Formula & Space group & Method & Resistivity times mean free path along worst axis [×10⁻¹⁶ Ω m²] \\
\hline
CsTlPb & Cm, monoclinic & r2SCAN meta-GGA & 870 \\